DFT results

| Compound | Symmetry | Case | Functional | Remark | Result |
|---|---|---|---|---|---|
| TiNbSi2As2 | P4mm | neutral Nb-on-Ti antisite (Nb_{Ti}), pure-element reservoirs, 24-atom supercell | rev-vdW-DF2 | doubtful: it includes the strain energy of another functional's geometry | defect formation enthalpy ΔH_f 0.20 eV |
| Cu2FeAlO4 | P-3m1 | (11-20) surface, 4.2 Å film | DFT-HSE06 | - | largest on-site spin moment 4.111 Bohr magnetons |
| InSbTe2 | R-3m | Bi substituting for Te, 12.5% Bi | DFT-r2SCAN | - | a-axis length 4.455 Å; lattice parameter c 22.18 Å; doped-site bond distance d_avg, averaged over the 6 nearest neighbours 3.166 Å; change in cell volume per atom -1.008 % |
| CaSn2Se3 | C2/m | - | HLE17 | - | calculated max. energy gap near E_F 1.099 eV; calculated electronic gap between occupied and empty levels 1.099 eV |